Calculated properties

Within HSE03, orthorhombic CaPdAs2 (space group Cmcm, orthorhombic) is found to have a calculated E_gap of 0.00 eV.

C substituting for N (next to 1 Hf and 5 Zr) in HfZr3N4 (space group C2/m) (12.5% C) was studied in r2SCAN, where its N(E) within ~0.4 eV of EF equals 0.286 states/eV per atom.

Within LDA, a (110)-oriented tetragonal Y4ScAg5 surface (space group P4/mmm, tetragonal) (thickness t = 9.9 Å) (remark: doubtful: it includes the strain energy of another functional's geometry) is found to have an E_surf of 1.23 J/m2.

tetragonal MoPd2 (space group I4/mmm, tetragonal) was studied in HSE06, where its N(E) within ~0.4 eV of EF equals 0.571 states/eV per atom.